First-principles data

binary-encounter-Bethe (BEB) theory on G0W0 levels//ωB97X-D3(BJ) predicts that gaseous CFClI2 (name: chlorofluorodiiodomethane) (remark: this method missed its lab check) has a peak value of the total electron ionisation cross-section Q_ion of 16.4 Å². ωB97X-D3(BJ) predicts that the gas-phase ligand exchange Nb(CH3O)5 + AlCl3 → Nb(CH3O)4Cl + Al(CH3O)Cl2 has a length of the newly formed Nb–Cl bond in the first product of 2.39 Å, a Nb–Cl Mayer bond order in the first product (new bond) of 0.84, a Hirshfeld charge of Nb in the first product of 0.94 e, an Al–O internuclear separation for the new bond in the second-listed product of 1.67 Å, a MBO(Al–O) for the new bond in the second product of 1.25 and a Hirshfeld charge at the Al center of the second product of 0.60 e. HSE06 predicts that the nitrogen–silicon complex (NO–SiIn) in cubic indium oxide (in its lowest form at each charge) (remark: not checked against measurements) has a (+4/+3) CTL above the VBM of 1.24 eV. r2SCAN on HSE06 geometries predicts that the iron–lithium complex (FeGa–LiGa) in monoclinic gallium oxide (charge -2, spin 5/2, on the Ga site with 6 O at a mean 2.00 Å and the Ga site with 6 O at a mean 2.00 Å, about C1 symmetry, nucleus: Ga with 4 O at 1.79 to 1.88 Å, 3.23 Å from the atom with the most spin) (remark: the isotropic part lacks core polarization; in a test radical the isotropic part was over 25% off the all-electron value) has a gallium-69 contact hyperfine constant of 17.5 MHz and an axial hyperfine coupling constant b of ⁶⁹Ga (with A∥ = a + 2b) of 1.28 MHz. r2SCAN+rVV10 on r2SCAN geometries gives amorphous HfAl₂O₅ with one added Co atom (charge +2, Fermi level at mid-gap, mean over cells' lowest sites) (remark: not checked against measurements; a learned potential made the glass) a solution energy with bulk cobalt as the reference state of 0.39 eV and a solution energy relative to a free cobalt atom of -4.50 eV. rev-vdW-DF2 gives an ordered monolayer of the carboxylic acid C7H6O2 (R-COOH → RCOO* + ½ H2, R = phenyl) on bare Ta(110) (3.72 molecules per nm², 2 per cell) (remark: this kind of calculation missed its lab check; a carboxylate has bent over, and binds through its carbon too) an adlayer thickness from the outermost atom of the uncoated surface to that of the adsorbates, disregarding hydrogen of 5.7 Å. r2SCAN with HSE06 band edges predicts that a substitutional K impurity at the Ti site in tetragonal TiBaO3 in P4mm (at the chemical-potential limit giving the lowest formation energy, Δμ(K) = -1.89 eV, Δμ(Ti) = -8.88 eV (elemental references)) (remark: the perfect host is probably unstable at 0 K; not checked against measurements) has a formation energy at the VBM for charge state +1 of 3.59 eV, a formation energy at the VBM for charge state -1 of 5.40 eV, a formation energy at the VBM for charge state -3 of 7.10 eV and a formation energy ΔEf with the Fermi level at the center of the bandgap of 2.14 eV. r2SCAN gives a Zn atom (bonded to 4 O; 3.63 Å from the defect) at an O vacancy (charge 0; the missing O was bonded to 1 Ga and 2 Zn; nearest metals Ga at 1.5 Å, Zn at 1.5 Å, Zn at 1.9 Å, Ga at 3.0 Å and Zn at 3.3 Å) in amorphous gallium-zinc oxide (1:2 Ga:Zn) (remark: such values missed their lab check; a learned potential made the glass) a ⁶⁷Zn quadrupolar coupling constant C_Q of 25.4 MHz and an asymmetry parameter η of the electric field gradient tensor of 0.23. RPBE//rev-vdW-DF2 gives CH₃* on Si-terminated PtSi(011) (b < a < c) at a preadsorbed Cl coverage of 6.3 nm⁻² (1.58 nm² cell) (remark: the same calculation in rev-vdW-DF2 missed its lab check on clean surfaces; the surface itself rearranges) an adsorption energy, with more negative values meaning stronger binding of -1.04 eV and a coverage-induced change in adsorption energy from the clean surface (positive if weaker) of 1.62 eV. HISS gives a normal Si-Si bond near the SiO₂/Si₀.₇₅Ge₀.₂₅(001) interface (relaxed Si₀.₇₅Ge₀.₂₅) (1.3 Å into the Si0.75Ge0.25 from interface 2, at a site bonded to 2 O + 2 Si) (remark: one site in one model; shallow levels aren't counted) a stable charge state across the Si₀.₇₅Ge₀.₂₅ band gap of 0.00 e. HSE06 ΔSCF on r2SCAN+rVV10 geometries predicts that an N atom (in C4H13N2O3Si; bonded to 2 C and Si) of the adsorbed product of the step O-SiH(NMe2)2* + O3 → O-Si(NMe2)2(OOOH)* (earlier: SiH(NMe2)3 binds at O-H and loses NMe2 as HNMe2) on α-cristobalite SiO₂(101) with 4.9 Q³ silanols/nm² (coverage 0.61 per nm²) (remark: its lab check passed, but had no case like this; the product may have lower forms) has a N 1s core-level binding energy (CLBE, from the surface's pre-adsorption vacuum level, aligned to one measured peak) of 404.36 eV. RPBE gives diffusion of Al along the Rh(111)–β-Si₃N₄(0001) coincidence boundary (matched at 25:3 surface cells, rotated by 30°, Si3N4 strained by 2% and 2%) (remark: the same calculation in r2SCAN missed its lab check; an idealized interface) a Q along [-101] (formation + migration) of 2.42 eV, a Q along [1-21] (formation + migration) of 2.42 eV, an activation energy difference relative to bulk diffusion, along the easiest direction of -0.79 eV and an Ea,gb(min) − Ea,bulk + ΔE_seg of -1.15 eV.